Calculated properties

ScInH2F2 (R3m), on the lattice of ScAuH2F2 by rev-vdW-DF2 -> mean nearest-neighbour (NN) spacing 2.002 Å, average distance from the In site to its 3 nearest neighbors 2.123 Å